Formula & Case & Method & Remark & Result \\
\hline
α-Al$_2$O$_3$ & complex of a substitutional C impurity at the Al site and a substitutional La impurity at the Al site, charge +1, C1 symmetry, local vibrational mode: the highest of 3 & r²SCAN & - & fraction of the mode's kinetic energy localized on the defect's C atom 0.74; modal KE fraction (O neighbour, 1.28 Å from defect C) 0.17; modal KE fraction (O neighbour, 1.30 Å from defect C) 0.05; angle between the c axis and the displacement of the defect C atom 89 deg \\
a-TiSi$_2$O$_6$ & reaction Si-O + NH3 → Si-NH2 + H-O of one molecule with one Si-O bond, single site picked for low TS energy, d(Si–O) = 1.64 Å, attacked Si coordination 4 O, leaving O coordination 1 Si + 1 Ti, ∠Si–O–Ti = 140° & r2SCAN on r2SCAN+rVV10 geometries & not checked against measurements; a learned potential made the glass; other bonds change too; the search is unsure in glasses with a metal & encounter complex energy relative to the infinitely separated molecule and glass -0.99 eV \\